First-principles data

* amorphous GaZnO_x (Ga/Zn = 1/1), O atom (bonded to 2 Ga and 1 Zn at 1.85 to 1.99 Å), defect-free, quenched sample 6: HSE06 on r2SCAN geometries (remark: such values missed their lab check; a learned potential made the glass) quadrupole coupling C_Q of ¹⁷O 4.87 MHz
* Ga2O3 in the amorphous state, Ga atom (with a share of the trapped electrons; neighbours O at 1.93, 1.94 and 2.18 Å; nearest metal Ga at 2.45 Å; 2.33 Å from the defect) at an O vacancy (charge 0; the missing O was bonded to 3 Ga; nearest metals Ga at 2.1 Å, Ga at 2.1 Å, Ga at 2.3 Å, Ga at 3.0 Å and Ga at 3.2 Å): r2SCAN ΔSCF (remark: not checked against measurements; a learned potential made the glass) core-level Ga 2p binding-energy shift (relative to its element's mean in the defect-free film) 0.01 eV
* V2AlC in P63/mmc, (0001) surface plane, MAX-phase structure, 26.2 Å slab, relaxed in the 1×1 cell, cut between atomic planes 2.15 Å apart, with V outermost on one side and Al on the other, on the side cut with V outermost, for the V atom 2.21 Å below the outermost atom: DFT (r2SCAN) (remark: r2SCAN probably overstates the clean faces' magnetism) outward displacement from the bulk site 0.00 Å, lateral displacement from the bulk site 0.00 Å, Bader charge 0.99 e, shortest V-C distance 2.024 Å, atomic magnetic moment 0.05 μB
* InGaZnO4 in P2/m, Al on Zn's site next to a vacancy of Zn, with its cations ordered, net spin 1 μB at charge 0 and 0 μB at charge -1: HISS + one-dimensional multiphonon theory with HSE06 coupling (remark: one charge is never the lowest (negative U); the carrier changes its orbital on the way; from an extrapolated curve; near or past the s-wave limit, so it only shows fast capture; such values missed their lab check badly, and real capture can be far faster) direct multiphonon capture cross-section at 300 K (hole capture at charge -1) 1.3e-13 cm²
* an In vacancy near the interface of pseudomorphic In0.5Ga0.5As on InP(001), 0.8 Å into the InP from interface 1, at a site bonded to 2 As + 2 P: hybrid DFT (HSE06) (remark: one site in one model) net spin moment (charge state -3) 0.00 μB, shortest distance across the vacancy, As-As (charge state -3) 3.61 Å
* bare (110) surface of rutile TiO2, Zn atom (in C2H5Zn; bonded to C, and to 2 O of the surface) of the adsorbed product of the step ZnEt2 → ZnEt* + Et*, coverage 0.87 per nm²: HSE06 ΔSCF on r2SCAN+rVV10 geometries (remark: not checked against measurements; the product may have lower forms) core-level Zn 2p3/2 binding-energy shift (relative to Zn bonded to 2 C in gaseous ZnEt2) -0.63 eV
* dissociation of adsorbed HCl into adsorbed Cl and H on the Si-terminated NbSi2(10-12) surface precovered with 13.7 F per nm², 1.53 nm² cell: harmonic transition-state theory on optB88-vdW//rev-vdW-DF2 (remark: the same calculation in rev-vdW-DF2 missed its lab check on clean surfaces' barriers; the surface itself rearranges; the layer rearranges into a higher form than its reference, and a lower one may exist; may include a further rebuilding of the surface; any barrier to entering the layer is left out) log10 of the reaction probability per collision from the gas (300 °C, if the layer doesn't block it) -3.1
* the aqueous cleavage of the Si-N bond of SiF3-N(SiH3)2 (a cluster model of silicon nitride) by F⁻ with NH4⁺, 3 further explicit waters, etchant at 1 mol/L, its parts already together, associative path: PBE0-D3(BJ)/SMD//B3LYP-D4 (remark: this method missed its lab check; the change with temperature is unreliable; ωB97M-V's Si-N barriers are far below those from measured etch rates) log10 of the Eyring rate per bond in s⁻¹ (80 °C, 1 mol/L of preassociated etchant) 6.9
* clean β-Si3N4(10-10) slab, surface Si atom (bonded to 3 N, and to Cl of the adsorbate; 0.1 Å above the adsorbate-free surface's top heavy atom) beside intact adsorbed HCl, coverage 0.76 per nm²: HSE06 ΔSCF on r2SCAN+rVV10 geometries (remark: its lab check passed, but had no case like this; at best metastable, as a reacted form is lower) core-level Si 2p3/2 binding energy (from the vacuum level of the adsorbate-free surface, calibrated to one measured line) 108.50 eV, core-level Si 2p3/2 binding-energy shift (relative to the substrate's own line) 1.07 eV
* NiO (100) surface, no adsorbates, etch step SOCl2(g) → Cl (on 1 Ni) + SOCl (on 2 Ni and 1 O), with the surface's Ni-O parted (SOCl2 breaking its S-Cl bond), 1.38 nm² cell: rev-vdW-DF2//r2SCAN+rVV10 (remark: not checked against measurements; no Hubbard U) reaction energy (from the separated reactants to the product) -1.58 eV
* clean Ru(0001), band of the symmetric Ru-N stretch of N bonded to C and three Ru (mixed with the motion of the slab's own bonds; one mode per cell) at the reacting site after the step NMe2* → NMe* + CH3* (earlier: NMe2 is adsorbed alone), 1.0 nm² cell: rev-vdW-DF2 (remark: such values missed their lab check in r2SCAN+rVV10; the product may have lower forms) harmonic wavenumber 411 cm-1
* zinc blende BN, chromium-for-boron substitution, charge 0, spin 3/2, about C2v symmetry, nucleus: B with 4 N at 1.49 to 1.58 Å, 2.64 Å from the atom with the most spin, mean of 2 alike: PBEsol on HSE06 geometries isotropic ¹¹B hyperfine coupling a 3.29 MHz, axial ¹¹B hyperfine coupling b (A∥ = a + 2b) 1.23 MHz, quadrupole coupling eQVzz/h of ¹¹B 0.32 MHz, net spin on the atom (in its Voronoi cell) 0.021 electrons
* amorphous In-Ga-Zn oxide (In:Ga:Zn = 3:1:1), O atom (bonded to 4 In; 2.32 Å from the defect) at an O vacancy holding one H (charge +1; as H on metal; the missing O was bonded to 4 In; nearest metals In at 2.1 Å, In at 2.3 Å, In at 2.3 Å, In at 2.5 Å and In at 3.1 Å): HSE06 on r2SCAN geometries (remark: such values missed their lab check; a learned potential made the glass) quadrupole coupling C_Q of ¹⁷O 1.62 MHz
* amorphous InGaO_x (In/Ga = 2/1), In atom (bonded to 6 O; 2.66 Å from the defect) at interstitial H (charge +1; as a hydroxyl; nearest metals Ga at 2.2 Å, Ga at 2.5 Å, In at 2.7 Å, In at 2.8 Å and Ga at 2.8 Å): HSE06 on r2SCAN geometries (remark: such values missed their lab check, which had only other elements; a learned potential made the glass) quadrupole coupling C_Q of ¹¹⁵In 230 MHz
* free-standing (101)-oriented anatase TiO2 film (I41/amd, 6 cation layers thick), 2×1 cell, bare, doped with 1 La for Ti and 1 interstitial H per 39 Å² cell, dopants in the second cation layer: LDA on r2SCAN+rVV10 geometries (remark: not checked against measurements) solution energy (taking up hexagonal La2O3 and H2O and giving off rutile TiO2) 1.124 eV per La, change on doping in the vacuum-level step (face near the dopants minus far face) -0.15 eV
* gaseous Ru(acac)(CH3)(CO)2, acac: acetylacetonate: ωB97X-D3(BJ) dipole moment 3.52 D